Calculated properties

Br3Cs2IPt in Amm2, orthorhombic, Te_I center, sublattice concentration 1/4; GGA-PBEsol; energy of substitution: 1.8 eV
hafnium zirconium nitride (HfZr3N4) in Pm-3m, cubic, C_N center (next to 6 Zr), sublattice concentration 1/32; r²SCAN (remark: doubtful); energy of substitution: 1.6 eV